DFT results

Task: estimate the MACE-MPA-0 (machine-learned potential) result for an isolated sheet of TiPO3.
Answer: enthalpy of formation -2.07 eV atom⁻¹

Q: What does DFT-PBEsol give for trigonal Ti2NbN3 (titanium niobium nitride) in No. 164 ((0001) biaxial strain, ε = +1.6%)?
A: The volume per atom is 9.9 Å^3/atom.

Task: estimate the DFT-r2SCAN result for CaFeV3O8 in Cmc21.
Answer: maximum spin magnetic moment on a single atom 4.100 Bohr magnetons

Q: What does DFT (LDA) give for monoclinic Y2TaNbO8 (yttrium tantalum niobium oxide) in No. 3 (pressurized to 4 GPa)?
A: The computed band gap is 3.46 eV.